DFT results

compound & space group & system & functional & vF (Fermi-surface average) [×10⁵ m/s] \\
\hline
CsCl-type HgLu & Pm-3m & geometry optimized at the r²SCAN level & r2SCAN & 7.48 \\
ZrNiSb (zirconium nickel antimonide) & Pnma & r2SCAN-optimized geometry with lattice parameters b < a < c & r2SCAN & 3.47 \\
L12 Pt3Ti & - & geometry optimized at the r²SCAN level & HSE06 & 6.48 \\
intermetallic Pt2CuAl & P4/mmm & geometry optimized at the r²SCAN level & r2SCAN + SOC & 7.21 \\
cubic ZrAl3 & - & geometry optimized at the r²SCAN level & LAK & 9.36 \\
intermetallic Nb5Ga4 & P6_3/mcm & geometry optimized at the r²SCAN level & PBEsol & 3.26 \\
Mg2Rh5GeB2 & P4/mbm & r2SCAN structure & LAK & 5.03 \\
YVB4 (yttrium vanadium boride) & Pbam & r2SCAN cell and atomic positions, with b > a > c & r2SCAN & 3.03 \\
intermetallic SrAg & Pnma & r²SCAN geometry, b < c < a setting & PBEsol & 5.24 \\
intermetallic TiCu3 & Pmmn & DFT-r2SCAN optimised structure, a0 < c0 < b0 & LAK & 3.51 \\
C16 Al2Cu & - & geometry optimized at the r²SCAN level & r2SCAN & 12.1 \\
Cs & Im-3m & geometry optimized at the r²SCAN level & PBEsol & 5.79 \\
LaOsSi3 (lanthanum osmium silicide) & I4mm & geometry optimized at the r²SCAN level & HSE06 & 6.93 \\
BaPtAs2 (barium platinum arsenide) & Cmcm & r2SCAN cell and atomic positions, with b > a > c & HSE06 & 7.99 \\
BaIrP & P213 & r2SCAN structure & r2SCAN & 4.38 \\
intermetallic Hf5NiSn3 & P6_3/mcm & geometry optimized at the r²SCAN level & LAK & 3.39 \\